Calculated properties

ordered In0.5Ga0.5Te [P3m1], +1.2% (0001) biaxial strain by r²SCAN+D3(BJ) → strain energy per atom 2.250 meV/atom, avg. in-plane stress (+ = tension) 0.892 GPa
YCu2Al3 [P6/mmm], applied [0001]–[11-20] shear of +3% by DFT (PBEsol) → calculated VBM–CBM gap 0.0 eV
YCu4Si2 [I4/mmm] by DFT (PBEsol) → bulk modulus B_0 128 GPa
Ga2AlP2As [I-4m2], -0.75% (001) biaxial strain by DD-RSH-CAM → calculated direct band gap 2.338 eV
Ti2Se [P63/mmc], keeping the Hf2Se lattice by DFT (PBEsol) → (ρλ)_c 90.34 10⁻¹⁶ Ω m²
corundum vanadium(III) oxide, -1% (11-20) biaxial strain by DFT (r2SCAN) (remark: doubtful; without LO-TO splitting) → highest Γ-point phonon frequency 574 cm^-1
NiSnSb [R-3m] by DFT-LDA (remark: doubtful: it includes the strain energy of another functional's geometry) → ΔE_f -0.1 eV atom⁻¹
ordered Cd0.25Zn0.75O [P-4m2] by DFT (PBEsol) → min. optical phonon freq. at Γ (imag. as negative) 62.19 cm^-1
SrPtPdGa2 [I-4m2] by DFT-LDA → cell volume per atom 19 A^3/atom
ordered Ge1.5Si1.5C [R3m] by DFT (PBEsol) → ΔE_f 0.4 eV atom⁻¹
YIn4GaN6 [C2/m], keeping the ScIn4GaN6 lattice by hybrid DFT (HSE06) → calculated direct band gap 1.491 eV
ordered ZnGe0.5Si0.5P2 [I-4] by DFT (r2SCAN) → density 3.803 g cm⁻³, average nearest-neighbor distance 2.293 Å, length of lattice vector a 5.412 Å, length of lattice vector c 10.60 Å, average nearest-neighbor distance at the 4-coordinate P site 2.328 Å
BaSrAsI [R3m], -0.8% (11-20) biaxial strain by DFT (r2SCAN) → min. optical phonon freq. at Γ (imag. as negative) 56.97 cm^-1
LaMoNAs [P4/nmm] by DFT (r2SCAN) → density 7.531 g cm⁻³, average nearest-neighbor distance 2.168 Å, length of lattice vector a 4.004 Å, length of lattice vector c 8.906 Å, average nearest-neighbor distance at the 4-coordinate Mo site 2.510 Å
BaLaCuO4 [I4mm], under biaxial strain of +3% in the (001) plane, other dimensions fixed by MACE-MPA-0 (machine-learned potential) → strain energy per atom 18.35 meV/atom, avg. in-plane stress (+ = tension) 6.105 GPa
Cs2FCl [R-3m] by SevenNet-0 (machine-learned potential) → min. optical phonon freq. at Γ (imag. as negative) 39.98 cm^-1
MgPt2In [I4/mmm], -3% (001) biaxial strain by DFT-LDA → DOS near E_F (about ±0.2 eV) 0.215 states/eV per atom, average v_F 11.40 10⁵ m/s, strain energy per atom 24.14 meV/atom, avg. in-plane stress (+ = tension) -8.522 GPa
NbRh [P4/mmm], +1.2% shear strain between [100] and [001] by vdW-DF-cx (remark: without LO-TO splitting) → highest Γ-point phonon frequency 229 cm^-1
KNaCdTe2 [I-4m2] by r²SCAN+D3(BJ) → cell volume per atom 33 A^3/atom
ordered PbS0.2Se0.6Te0.2 [R3m] by DFT-LDA → cell volume per atom 28 A^3/atom
BiSbV2O8 [P2] by DFT-LDA → ΔE_f -2.0 eV atom⁻¹
Ti2CoGa [F-43m] by DFT (PBEsol) → cell volume per atom 14 A^3/atom
Ta4AuIn3 [P4/mmm] by hybrid DFT (HSE06) → ΔE_f 0.1 eV atom⁻¹
CaMnRhP2 [I-4m2] by DFT-LDA → ΔE_f -1.0 eV atom⁻¹